[BEEF-vdW] CrB4 (Pnnm), (001) surface, 4.2 Å film: net spin moment = 0.22 μB/atom
[DFT-PBEsol] K₄Mg₄As₂BiSb (I4mm): mean atomic volume = 29.2 Å^3/atom
[hybrid DFT (HSE06)] Zr3Co2PtAl3 (P-62m), (10-10) surface, 18.0 Å film: N(E) within ~0.2 eV of EF = 0.499 states/eV per atom
[hybrid DFT (HSE06)] RbO₃ (P2₁/c), (010) face, 11.3 Å thick film (remark: doubtful: this k-mesh is coarse for a metal): conduction band minimum below the vacuum level = 4.04 eV
[DFT-PBEsol] BiSnSbTe₄, neutral Sn_Sb in a sheet, 28-atom supercell (remark: doubtful: the moment doesn't fit the electron count, so bands are partly filled on this k-mesh): net magnetic moment of the simulation cell (spin only) = 0.764 μB, largest atomic spin magnetic moment = 0.088 μB
[WC] VLiN₂ (I4̄2d), Zn_Li, 1/8 substitution (remark: doubtful: it includes the strain energy of another functional's geometry): substitutional energy = 1.05 eV
[DFT-PBEsol] Fe2Rh6B (Fm-3m), Al substituting for B, 1 in 4: unit cell dimension a = 7.811 angstrom, average distance from the impurity site to the 6 nearest atoms = 2.196 angstrom, per-atom volume change ΔV/V0 = 3.165 %
[HSE06+D3(BJ)] HfSbTe₄ (C2/m), atomically thin sheet, 1L: N(E) within ~0.2 eV of EF = 0.332 states/eV per atom
[hybrid DFT (HSE06)] Zn₆Ir₂Mg (R3̄m), (112̄0) face, 10.9 Å thick film (remark: doubtful: it includes the strain energy of another functional's geometry): surface energy γ = 1.06 J m-2
[DFT-PBEsol] rocksalt NbC (Fm3̄m), Bi_Nb, 1/16 substitution: substitutional energy = 7.30 eV
[HSE12] Sr2SbBr (R-3m), (11-20) surface, 9.5 Å film: IP = 4.16 eV
[DFT-PBEsol] BaAg5Ga2 (Immm): mean atomic volume = 20.5 Å^3/atom
[MS-B86bl] SnMgSi₂O₆ (C2/c), (001) face, 10.3 Å thick film (remark: doubtful: it includes the strain energy of another functional's geometry): surface energy γ = 0.58 J m-2
[hybrid DFT (HSE06)] Al₂S₃, Zn_Al (6-fold site) in a sheet, 1/8 substitution (remark: doubtful): IP = 6.84 eV
[r2SCAN+SOC] Pd₇MgSb₂As₂ (C2/m), neutral V_Pd (12-fold site), 48-atom supercell: N(E) within ~0.4 eV of EF = 0.434 states/eV per atom
[DFT-PBEsol] Sn₂SrBaSe₄ (P2/m): unit cell dimension a = 7.577 angstrom, b-axis lattice constant = 4.370 angstrom, lattice parameter c = 7.610 angstrom
[DFT-PBEsol] Ni₇Pt₂Fe₃ (P4/mmm), Co_Ni (next to 4 Fe and 8 Ni), 1/28 substitution: substitutional energy = 0.15 eV
[DFT (r2SCAN)] Pt₃NiSi₈ (Pm3̄m): mean atomic volume = 15.3 Å^3/atom
[DFT-PBEsol] PbTi₂Ba₃O₉ (P3̄m1), neutral V_O (next to 2 Ti), 30-atom host supercell, chemical potentials taken from the elemental phases: E_f = 1.76 eV
[N12] VMnP₂O₈F₂ (P1̄), neutral v_F, 28-atom host supercell, chemical potentials taken from the elemental phases (remark: doubtful: it includes the strain energy of another functional's geometry): E_f = 3.02 eV
[DFT (r2SCAN)] As₈Se₃ (R3̄m): N(E) within ~0.4 eV of EF = 0.102 states/eV per atom
[DFT (LDA)] VNbS₅ (P2₁/m): N(E) within ~0.4 eV of EF = 0.419 states/eV per atom
[DFT (LDA)] Pb4Sn4Se2Te3S3 (C2/m) (remark: doubtful: it includes the strain energy of another functional's geometry): mixing enthalpy with respect to Cmmm Pb₂Sn₂SeTe₃ and Cmmm Pb₂Sn₂SeS₃ = 23.09 meV atom⁻¹
[DFT-PBEsol] AuPtLaSi₂, (100)-oriented slab, roughly 11 angstroms thick, using the ordered phase's crystallographic axes: N(E) within ~0.2 eV of EF = 0.498 states/eV per atom